{"compound": "tetragonal zirconium orthogermanate", "space_group": "I-4m2", "method": "GGA-PBEsol", "electron band mass [m0]": 0.60}
{"compound": "tetragonal BiLi₃S₄", "space_group": "I-42m", "method": "GGA-PBEsol", "remark": "doubtful", "electron band mass [m0]": 0.68}
{"compound": "triclinic AlInSe₂", "space_group": "P-1", "method": "GGA-PBEsol", "remark": "doubtful", "electron band mass [m0]": 0.27}
{"compound": "orthorhombic Al₂Ga₂InN₅", "space_group": "Imm2", "method": "GGA-PBEsol", "electron band mass [m0]": 0.20}
{"compound": "monoclinic InLi₅O₄", "space_group": "P2/m", "method": "GGA-PBEsol", "electron band mass [m0]": 0.50}
{"compound": "monoclinic CdF₄N₄Zn", "space_group": "C2/m", "method": "rVV10", "remark": "doubtful: the cell isn't fully relaxed", "electron band mass [m0]": 0.81}
{"compound": "orthorhombic Al₂O₆PbSn", "space_group": "Amm2", "method": "r²SCAN", "electron band mass [m0]": 0.60}
{"compound": "monoclinic Ag₂La₂S₃Se₃Sr₂", "space_group": "Cm", "method": "r²SCAN", "electron band mass [m0]": 0.47}
{"compound": "Ca2ICl3", "space_group": "Cm", "method": "r2SCAN+rVV10", "remark": "doubtful", "electron band mass [m0]": 1.26}
{"compound": "Cd3HgZn2Se6", "space_group": "P1", "method": "GGA-PBEsol", "electron band mass [m0]": 0.04}
{"compound": "monoclinic Ge₂P₆SiZn₃", "space_group": "C2", "method": "r²SCAN", "electron band mass [m0]": 0.19}
{"compound": "monoclinic PbS₂Se₂Sn₂Zn", "space_group": "Cm", "method": "HSE", "electron band mass [m0]": 0.40}